Q: What does r²SCAN give for Tb2PbO (terbium lead oxide) (space group P4/nmm, no. 129) (remark: 4f moments left out)?
A: The net magnetization is 0.00 Bohr magnetons per atom.

Q: What does r²SCAN give for Na2Mo3Se4 (sodium molybdenum selenide) (space group P-1, no. 2)?
A: The net magnetization is 0.00 Bohr magnetons per atom.